Simulation summary

We ran DFT-r2SCAN on YThRh₆H₂ [Fm3̄m, no. 225] and found that its formation energy from the elements is -0.59 eV/atom.

When ScWTcOs [P4/nmm, no. 129] is calculated with DFT-r2SCAN, the average volume per atom is 15.6 Å³/atom.

When BaSr₂TeO₆ [P2₁/c, no. 14] (temperature: 300) is calculated with Boltzmann equation in PET-MAD, on a structure that the potential relaxed and DFT didn't, the average phonon thermal conductivity at 300 K from Boltzmann transport with an ML potential is 1.15 W/(m·K), the highest principal lattice thermal conductivity at 300 K from the Peierls–Boltzmann equation with a machine-learned force field is 1.19 W/(m·K), the phonon thermal conductivity κ_ph in the direction where it is lowest, from the Boltzmann equation with an ML potential at 300 K is 1.10 W/(m·K), the max/min LTC anisotropy at 300 K (MLIP-BTE) is 1.08, the average lattice thermal conductivity without isotope scattering at 300 K from the Boltzmann transport equation with a machine-learned interatomic potential is 1.16 W/(m·K) and the mode-averaged relative phonon linewidth ⟨Γ/ω⟩ (MLFF + BTE, 300 K) is 3.3 %.

When ScTiCN [R3m] is calculated with DFT-r2SCAN, the average volume per atom is 10.8 Å³/atom.

When Sm₃TaO₇ [Ama2, no. 40] is calculated with DFT-PBEsol, the formation energy from the elements is -3.40 eV/atom.

When Li₂Pd₅Pb [P4/mmm, no. 123] is calculated with DFT-r2SCAN, the formation energy from the elements is -0.33 eV/atom.

When LaOsPO [P4/nmm, no. 129] is calculated with DFT-r2SCAN, the mass density is 8.92 g/cc, the formation energy with respect to competing phases is -98 meV/atom, the energy of cohesion is 6.66 eV/atom and the D(E_F) is 0.18 per eV per atom.

When AlS [Pnnm] is calculated with r2SCAN+rVV10, the average volume per atom is 22.6 Å³/atom.